Computed values

| Formula | Space group | System | Functional | Remark | Result |
|---|---|---|---|---|---|
| rhombohedral zinc indium gallium oxide ZnInGaO4 | R3m, No. 160 | Fe dopant on a Zn site, ordered model, charge +2, 4 unpaired electrons, no free-carrier scattering, 1e20 defects/cm³ | r2SCAN + T-matrix and Boltzmann transport | this method missed its lab check on dopants that give free carriers; the defect's scattering is probably a little low; leaves out scattering by the defect's spin or reorientation; the real, disordered material conducts heat much less well | mean phonon-defect scattering rate (0.5 THz) 0.029 ns⁻¹; mean phonon-defect scattering rate (1 THz) 0.39 ns⁻¹; mean phonon-defect scattering rate (1.5 THz) 2.4 ns⁻¹; mean phonon-defect scattering rate (2 THz) 33 ns⁻¹; mean phonon-defect scattering rate (3 THz) 50 ns⁻¹; mean phonon-defect scattering rate (4 THz) 48 ns⁻¹ |
| non-crystalline RuO2 skin on Ru(0001) carrying 3.8 OH groups per nm² (native oxide of ruthenium, modelled) | - | reaction SiMe3(NMe2) → SiC5H15N(H)* (in which the surface's O-H bond parts, with what it took from the surface in brackets; SiMe3(NMe2) = (dimethylamino)trimethylsilane), 1.57 nm² cell | optB88-vdW//r2SCAN+rVV10 | not checked against measurements; its electronic state is in doubt; one patch of a glass that a learned potential made | reaction energy (from the separated reactants to the adsorbed products) -1.60 eV |
| H2O/anatase-TiO2(001), clean surface | - | coverage 0.78 per nm², reacted: split into OH (on Ti) and H (on O), 1 O-H bond opened | rev-vdW-DF2//r2SCAN+rVV10 | not checked against measurements; the real surface's reconstruction is left out | reactive adsorption energy from the gas (negative if exothermic) -1.90 eV |
| aqueous conversion of [Ni(H2PO4)2(H2O)4] (octahedral, triplet, ligand bound by 2 phosphoryl O, protonated at phosphoryl O ×4) to [Ni(H2PO4)2(H2O)3] (octahedral, triplet, ligand bound by 3 phosphoryl O, protonated at phosphoryl O ×4) | - | balanced by liquid water; ligand, in any protonation state: phosphate | PBE0-D3(BJ)/SMD//B3LYP-D4 with no outer waters | not checked against measurements | standard Gibbs energy change at 25 °C 17.8 kJ/mol |
| one germanium atom incorporated on the aluminum sublattice of RuAl at 4.2 Å below the Al/Ru-terminated (110) face | - | - | rev-vdW-DF2 | - | height of Ge above the clean surface's top atoms -4.22 Å; displacement of Ge from the lattice site 0.00 Å; distance from Ge to the nearest Ru 2.55 Å; distance from Ge to the nearest Al 3.02 Å; Bader charge of Ge 0.27 e; largest displacement of a host atom 0.05 Å |
| hydroxylated α-cristobalite SiO2(101) (single silanols, 4.9 OH/nm²) | - | band of the O-H stretch of hydrogen-bonded OH bonded to Si (one mode per cell) at the reacting site after the step Hf-O-H* + HfCl4 → Hf-O-HfCl3* + HCl (earlier: HfCl4 binds at O-H and loses Cl as HCl, then H2O replaces the grafted group's Cl with OH, releasing HCl (three times)), 1.6 nm² cell | r2SCAN+rVV10 | the product may have lower forms | mean length of the stretching bonds 0.973 Å; Cartesian force constant between the bond's two atoms (along the bond) 43.9 eV/Å²; hydrogen-bond length from H to O 1.90 Å |
| AlN(10-10), with one OH on each top Al and one H on each top N, after adsorbing 1.1 HCl per nm² | - | 0.93 nm² cell | r2SCAN+rVV10 | the starting surface has a lower form | mean Bader charge (added H bonded to 1 O) 0.63 e; mean H-O bond length (added H bonded to 1 O) 0.983 Å |
| aqueous [ZrF7]³⁻ | - | capped octahedral, singlet | ωB97M-V/SMD//B3LYP-D4 with 12 explicit outer waters | - | total intrinsic atomic orbital charge on the outer waters -0.68 e |
| the aqueous cleavage of the Si-O bond of SiF2-O in the ring SiF2O(SiH2O)2 (a cluster model of strained SiO2) by water | - | 3 further explicit waters, in pure water, associative path | LC-ωPBE-D3(BJ)/SMD//B3LYP-D4 | this method missed its lab check | Gibbs energy barrier at 25 °C (largest rise from the reactants or any minimum reached first) 37.0 kJ/mol; log10 of the Eyring rate per bond in s⁻¹ (25 °C, in pure water) 6.3 |
| bare amorphous HfO2 | - | tetrakis(dimethylamido)hafnium adsorbed, 1.19 nm² cell | rev-vdW-DF2//r2SCAN+rVV10 | this method missed its lab check on desorption; one patch of a glass that a learned potential made; the adsorbed molecule has a nearly broken bond | molecular adsorption energy (negative if bound) -3.29 eV |
| a-SiCN:H with 39 at.% H (modeled as Si36N22C28H54) | - | reaction Si-H + H2 → Si-H + H2 of one molecule with one Si-H bond, at one 1.49 Å bond picked as typical, with the attacked Si bonded to 1 H, 1 N and 2 C, and the leaving H to 1 Si | r2SCAN+rVV10 | barely checked against measurements; the glass is a bond-switching model; other bonds change too; probably about 0.2 eV too low, to judge by coupled cluster on molecules | transition-state energy (relative to the free gas and the empty glass) 2.47 eV; activation barrier (from the molecule's lowest state beside the bond) 2.45 eV |
| monoclinic B4C | Cm, No. 8 | N at an interstitial site | r2SCAN meta-GGA | - | distance from the N atom to its nearest neighbour, B (charge 0) 1.39 Å |
| a-InGaZnO (In:Ga:Zn = 1:2:1) | - | O atom (neighbours Zn at 1.96 Å (which has 4 O), In at 2.10 Å (5 O), Ga at 2.14 Å (5 O), In at 2.16 Å (6 O)), defect-free, quenched sample 2, 1 eV broadening, energy scale calibrated to ZnO's measured peak | r2SCAN with a full core hole | such values missed their lab check; a learned potential made the glass | onset of the O K-edge absorption (where the cross-section reaches 0.25 Mb) 531.97 eV; centroid of the O K-edge absorption (over 528 to 548 eV) 538.36 eV; peak energy of the O K-edge absorption (1st of 2 peaks) 535.0 eV; peak energy of the O K-edge absorption (2nd of 2 peaks) 538.8 eV |
| (110) surface of molybdenum carrying 5.4 Cl per nm² on the terrace | - | etch step *MoCl4 + *Cl → MoCl5(g) (the Mo is an adatom, and takes Cl from the terrace), 1.12 nm² cell | rev-vdW-DF2//r2SCAN+rVV10 | not checked against measurements | reaction energy (to the adsorbed products, before desorption) 0.28 eV; reaction energy (to the adsorbed product in its lowest form found) -0.14 eV |
| Ca+Si co-substituted GaN in the zinc blende structure (cation site fractions: Ca 16.7%, Si 16.7%) | - | stress-free, one quasi-random Ga32Ca8Si8N48 cell | r2SCAN meta-GGA | not checked against measurements | lattice constant a 4.560 Å |
| bare TiN (100) substrate | - | surface N atom (bonded to 5 Ti, and to Ru of the adsorbate; 0.1 Å below the adsorbate-free surface's top heavy atom) beside intact adsorbed (benzene)(1,3-cyclohexadiene)ruthenium, coverage 0.86 per nm² | RPBE ΔSCF on r2SCAN+rVV10 geometries | its lab check passed, but had no case like this; partly dissociated, with a bond stretched by over 18% | core-level N 1s binding energy (from the Fermi level, calibrated to one measured line) 397.41 eV; core-level N 1s binding-energy shift (relative to the substrate's own line) 0.19 eV |